Formula, Symmetry, Case, Theory, Remark, Result
SrZnOS, P63mc, -, "PET-OMat, on slabs that it relaxed and DFT didn't", -, "weighted surface energy of the Wulff shape (slabs relaxed by MLIP only) 0.59 J/m^2; Wulff area fraction of the predominant crystal form, from slabs optimized solely with a machine-learned interatomic potential 58 %; flatness of the Wulff construction from ML-relaxed slabs without DFT relaxation 1; equilibrium morphology elongation from slabs optimized solely with a machine-learned force field 2.46; ECS sphericity from surface slabs optimised with an ML potential alone 0.85"
Sm2Hf2O7, Fd-3m, -, DFT-r2SCAN, -, E_f -3.83 eV atom⁻¹
LiAsF6, "P42/m, #84", -, r²SCAN+rVV10, -, calculated Eg 6.70 eV
TiMoN2, "P63/mmc, #194", -, DFT-r2SCAN, -, E_f -1.04 eV atom⁻¹
Al Σ5(210) with Cu and Ni, -, -, our DFT code (PBE), -, boundary energy σGB -0.112 J/m^2; interface separation work (W_sep) 2.04 J/m^2; GB excess volume 0.668 Å
NiBi3, Pnma, "(102) surface, no spin", r²SCAN+rVV10, -, surface energy 0.36 J/m^2
sodium–oxygen defect pair in the Al18Ga18N36 lattice, -, -, "HSE06 level and multiphonon plus radiative capture, with detailed balance", -, DLTS peak temperature Tm 721 K
LaNdPt2CdSnGe2, "Immm, #71", -, DFT-PBEsol, 4f moments left out, magnetic moment 0.00 Bohr magnetons per atom
"GaAs grown in a hydrogen ambient (10^−1 bar, 900 °C, anion share 0.7) with Be at a doping level of 10^20 cm⁻³ and given a post-growth anneal at 400 °C", -, -, VASP (PBEsol), -, log10 of the p-type carrier density in 1/cm³ 20.00; acceptor depth 0.0202 eV; solute supersaturation Δμ -0.573 eV
ordered Na0.5Li0.5ScO2, "R-3m, #166", -, DFT-r2SCAN, -, volume 10.9 Å^3/atom
KTlZn2F6, "Fm-3m, #225", -, DFT-r2SCAN, -, E_f -2.59 eV atom⁻¹
GaIn3AsSb3/InAs heterostructure with a cation-first interface and +0.9% strain in InAs, -, -, DFT-PBEsol, -, strain magnitude in the barrier 2.64 %